Computed values

β-Si<sub>3</sub>N<sub>4</sub>(0001) passivated by 6.0 NH<sub>2</sub> and 6.0 NH per nm², etch step (*N)SiF3 + H2O(g) → *NH + SiF3(OH)(g) (H2O breaking the last Si-N back bond; once the site has reacted with 2 HF; the site also has a dative bond), 1.50 nm² surface cell | transition-state theory on ωB97M-V//r²SCAN+rVV10 with a CCSD(T) cluster correction (remark: r2SCAN+rVV10 missed its lab check on barriers; the reference surface relaxed to a lower form) | log10 of the rate of crossing the barrier in s⁻¹ (from the gas at 1 Torr, per free site, 25 °C) -11.0 | log10 of the rate of crossing the barrier in s⁻¹ (from the gas at 1 Torr, per free site, 250 °C) -5.7 | log10 of the rate of crossing the barrier in s⁻¹ (from the gas at 1 Torr, per free site, 600 °C) -2.8 | log10 of the rate constant of crossing the barrier in s⁻¹ (from the adsorbed state, 25 °C) -8.1 | log10 of the rate constant of crossing the barrier in s⁻¹ (from the adsorbed state, 250 °C) 0.4 | log10 of the rate constant of crossing the barrier in s⁻¹ (from the adsorbed state, 600 °C) 4.8
oxygen vacancy with 2 incorporated hydrogen atoms near the interface of amorphous Al<sub>2</sub>O<sub>3</sub> on amorphous InGaZn<sub>4</sub>O<sub>7</sub>, at a depth of 0.7 Å in amorphous Al<sub>2</sub>O<sub>3</sub> from interface 1 | HISS (remark: one site in one model; includes a wider rearrangement of the stack; a lower structure may be missing; the passivant doesn't stay bonded at the defect; not checked against measurements) | binding energy (positive if bound) relative to 2 free H atoms (Fermi level at the VBM of amorphous InGaZn4O7) 11.48 eV | binding energy (positive if bound) relative to 2 free H atoms (Fermi level at mid-gap of amorphous InGaZn4O7) 8.09 eV
hcp elemental ruthenium (space group P6<sub>3</sub>/mmc), v<sub>Ru</sub>-mediated Pd<sub>Ru</sub> diffusion, path: the lowest for long-range travel | r²SCAN | migration barrier 2.43 eV
amorphous In-Ga-Zn-O (In:Ga:Zn = 4:2:3), O atom (bonded to 1 In and 3 Zn; 3.41 Å from the defect) at interstitial H (charge +1; as a hydroxyl; nearest metals Zn at 2.3 Å, Zn at 2.6 Å, Zn at 2.7 Å, In at 2.8 Å and In at 2.8 Å) | LAK on r²SCAN geometries (remark: such values missed their lab check; a learned potential made the glass) | quadrupole coupling C_Q of ¹⁷O 2.76 MHz
Pb<sub>2</sub>BiAuTe<sub>2</sub>S<sub>3</sub> (space group Pmmn), r²SCAN geometry, a < c < b setting | HSE06 + Boltzmann transport with a constant relaxation time (remark: the same calculation in r2SCAN missed its lab check on Hall coefficients for a constant mean free path; without dispersion, so weakly bound layers or chains may lie too far apart; so anisotropic that a polycrystal's value can lie far from the mean; numerically unsure, as it hardly conducts in one direction) | ordinary weak-field Hall coefficient at 295 K (negative if electron-like) (field along a) 4.43 ×10⁻¹⁰ m³/C | ordinary weak-field Hall coefficient at 295 K (negative if electron-like) (field along b) 8.96 ×10⁻¹⁰ m³/C | ordinary weak-field Hall coefficient at 295 K (negative if electron-like) (field along c) -36.7 ×10⁻¹⁰ m³/C | ordinary weak-field Hall coefficient at 295 K (negative if electron-like) (averaged over directions) -7.75 ×10⁻¹⁰ m³/C
adsorbed AlF on the (111) surface of molybdenum, surface cell area 1.2 nm² | rev-vdW-DF2 (remark: not checked against measurements) | mean adsorption energy per adsorbate (negative if bound) (13.3 per nm²) -2.86 eV
In<sub>2</sub>O<sub>3</sub> in the amorphous phase, In atom (bonded to 6 O at 2.11 to 2.56 Å), undefected host, quenched structure no. 1 | HSE06 on r²SCAN geometries (remark: such values missed their lab check, which had only other elements; a learned potential made the glass) | quadrupole coupling C_Q of ¹¹⁵In -221 MHz
Rh-atom interstitial in amorphous SiCN:H film material with hydrogen concentration of 39 at.%, defect charge 0, ensemble average over cells | HSE06 on r²SCAN geometries (remark: not checked against measurements; the glass is a bond-switching model) | barrier to migrate 10 Å from its lowest site 1.65 eV